* cubic HfPdNiAl (F-43m, no. 216): r²SCAN calculated band gap 0.00 eV
* monoclinic Zr2Ti2TeSSe6 (Pm, no. 6), (1,1) superlattice: rev-vdW-DF2 volume 24.2 Å³ per atom